Simulation summary

CsAgF4 (cesium tetrafluoroargentate(III)) (space group C2/m, #12) was studied in AFQMC on cohesion (with the RPA's size correction), where its cohesive energy from auxiliary-field quantum Monte Carlo equals 2.92 eV/atom and its correlation share of E_coh equals 51 %.